We ran r2SCAN on Ti6ON2 in P-31m, #162 and found that its shear modulus is 104 GPa and its Young's modulus is 265 GPa.

We ran r2SCAN+rVV10 on Ag3Al2V3O12 in Ia-3d, #230 and found that its shear modulus is 49 GPa and its Young's modulus is 131 GPa.